DFT results

| Formula | Symmetry | Method | Room-temperature resistivity [μΩ·cm] |
|---|---|---|---|
| MgBeSi | P-6m2, #187 | r²SCAN | 12.5 |